Computed values

PET-OMat-S+D3(BJ) (machine-learned potential) run on Zn3HgS3Se [Pm] finished: G_VRH = 24.84 GPa, VRH-averaged elastic modulus E = 66.16 GPa, ν_VRH = 0.332, isotropic aggregate V_P = 4.249 km s⁻¹, aggregate shear-wave velocity V_S = 2.131 km s⁻¹, Θ_D (elastic) = 255.1 K